Calculated properties

When TiNiSi4 (F222) is calculated with PW91 (remark: doubtful: it includes the strain energy of another functional's geometry), the energy of formation is -0.16 eV per atom.
When MgHg4O5 (R3m) is calculated with SevenNet-l3i5+D3(BJ) (machine-learned potential), the energy of formation is -0.65 eV per atom.
When BaNi2Ge2 (I4/mmm) is calculated with GGA-PBE (remark: doubtful: it includes the strain energy of another functional's geometry), the energy of formation is -0.44 eV per atom.
When Hf3Ru3As2P (P-6) is calculated with PET-MAD-S 1.6 (machine-learned potential), the energy of formation is -0.95 eV per atom.
When a freestanding sheet of SnSSe is calculated with PET-OMat-S (machine-learned potential), the energy of formation is -0.36 eV per atom.
When Li2MgSn (Fm-3m) is calculated with GGA-PBE, the energy of formation is -0.34 eV per atom.
We ran GGA-PBEsol on ZrAg (R-3m) and found that its energy of formation is 0.07 eV per atom.
We ran r2SCAN+rVV10 on L12-ordered Fe3Pt (remark: doubtful: it includes the strain energy of another functional's geometry) and found that its energy of formation is -0.13 eV per atom.